{"formula": "Hf₃Sr₂O₈", "sg": "C2/m, No. 12", "case": "O monovacancy (VO), Wyckoff 4i, at 0.4 0 0.54 in direct coordinates", "xc": "DD-RSH-CAM", "remark": "further charges may be stable", "charge-state transition level (+2/+1) referenced to the VBM [eV]": 4.58, "charge-state transition level (+2/+1) under the CBM [eV]": 3.06, "charge-state transition level (+1/0) referenced to the VBM [eV]": 5.44, "charge-state transition level (+1/0) under the CBM [eV]": 2.20}